First-principles data

* BaSb<sub>2</sub>Al<sub>2</sub>O<sub>7</sub> (R32, rhombohedral), Ga dopant on an Al site, 1/8 substitution: GGA-PBEsol substitution energy 2.92 eV
* Mg2MnSe3 (Imm2), (100) surface, 6.3 Å film: HSE (remark: not the ground state) ⟨d<sub>NN</sub>⟩ 2.510 Å, extent of the slab's atomic coordinates along the surface normal 4.428 Å, shortest interatomic distance 2.480 Å
* 3R-CaGe2 (R-3m), (11-20) surface, 9.9 Å film: rMS-RPBEl (remark: doubtful: it includes the strain energy of another functional's geometry) E<sub>surf</sub> 0.89 J m-2
* CoCu<sub>3</sub>Al<sub>6</sub> (P3m1, trigonal), Zn dopant on an Al site (site 6 of 6), 1/18 substitution: AM05 (remark: doubtful: it includes the strain energy of another functional's geometry) substitution energy 0.06 eV
* Pd<sub>2</sub>CuSn (P4/mmm, tetragonal), Pb dopant on a Sn site, 1/8 substitution: SOGGA11 electronic density of states near the Fermi level (within about 0.4 eV) 0.423 states/eV per atom
* aluminium arsenide (AlAs), (110) facet, 6.0 Å thick layer: SevenNet-0 (machine-learned potential) E<sub>surf</sub> 0.59 J m-2
* Mg<sub>2</sub>IrAl<sub>3</sub>(10-10) slab (P6<sub>3</sub>/mmc, hexagonal), 9.1 Å thick layer: HSE (remark: doubtful: it includes the strain energy of another functional's geometry) E<sub>surf</sub> 1.00 J m-2
* Pt<sub>8</sub>Ni (I4/mmm, tetragonal): r2SCAN+rVV10 formation energy -0.04 eV per atom
* Sc<sub>3</sub>CoIn<sub>2</sub> (P4/mmm, tetragonal): r2SCAN+rVV10 calculated E<sub>g</sub> 0.00 eV
* B2 RhGa (Pm-3m), neutral Rh vacancy, 32-atom cell, Rh-rich: PET-MAD-S 1.6 (machine-learned potential) formation enthalpy 1.24 eV
* Ni<sub>3</sub>Zn<sub>2</sub>O<sub>8</sub> (C2/m, monoclinic), S dopant on an O site (next to 3 Ni), with 12.5% sulfur: HSE calculated maximum bandgap in the neighbourhood of the Fermi energy 0.364 eV, calculated E<sub>LUMO</sub> − E<sub>HOMO</sub> 0.000 eV, net spin magnetic moment per cell 2 μ_B, maximum local spin moment 0.829 μ_B
* MoAl<sub>5</sub> (P6<sub>3</sub>22, hexagonal), Au dopant on a Mo site, 1/8 substitution: r²SCAN electronic density of states near the Fermi level (within about 0.4 eV) 0.224 states/eV per atom